DFT results

- Zr4N3 (space group I4/mmm): r²SCAN with the coupling to phonons Sommerfeld coefficient γ in r2SCAN 14.22 mJ/(mol K²)